When one Cl2 molecule in a-SiO2 (normal density, bond-switching model) (at one cell's bottleneck, in a ring of 8 Si and 8 O atoms, centred 2.41 Å from the nearest atom of the undisturbed glass, closest contact Cl to O 2.65 Å) is calculated with r²SCAN+rVV10 (remark: the glass is a bond-switching model), the length of the activated jump is 3.3 Å, the maximum host-atom displacement between the endpoints of the migration step is 0.5 Å, the saddle-point energy of that single hop relative to its higher-energy endpoint (lower-precision settings) is 0.28 eV and the E_TS − E(deeper site) for that single hop at coarser settings is 0.96 eV.
When one Cl2 molecule in a-SiO2 with OH:Si = 1:6 (Si36O75H6 cell) (at one cell's bottleneck, in a ring of 10 Si and 10 O atoms, centred 1.65 Å from the nearest atom of the undisturbed glass, closest contact Cl to H 2.58 Å) is calculated with r²SCAN+rVV10 (remark: the glass is a bond-switching model), the length of the activated jump is 8.0 Å, the maximum host-atom displacement between the endpoints of the migration step is 0.3 Å, the saddle-point energy of that single hop relative to its higher-energy endpoint (lower-precision settings) is 1.37 eV and the E_TS − E(deeper site) for that single hop at coarser settings is 1.52 eV.
When one Ne atom in glassy GeSe2 (at one cell's bottleneck, in a ring of 10 Ge and 10 Se atoms, centred 2.5 Å from the nearest atom of the undisturbed glass, closest contact Ne to Se 2.78 Å) is calculated with r²SCAN+rVV10 (remark: a learned potential made the glass), the length of the activated jump is 6.1 Å, the maximum host-atom displacement between the endpoints of the migration step is 0.0 Å, the saddle-point energy of that single hop relative to its higher-energy endpoint (lower-precision settings) is 0.31 eV and the E_TS − E(deeper site) for that single hop at coarser settings is 0.32 eV.
When one Kr atom in glassy Al2SiO5 (at one cell's bottleneck, in a ring of 3 Al, 4 Si and 7 O atoms, centred 0.95 Å from the nearest atom of the undisturbed glass, closest contact Kr to Al 2.56 Å) is calculated with r²SCAN+rVV10 (remark: a learned potential made the glass; bonds of the glass change), the length of the activated jump is 5.9 Å, the maximum host-atom displacement between the endpoints of the migration step is 0.6 Å, the saddle-point energy of that single hop relative to its higher-energy endpoint (lower-precision settings) is 1.64 eV and the E_TS − E(deeper site) for that single hop at coarser settings is 3.37 eV.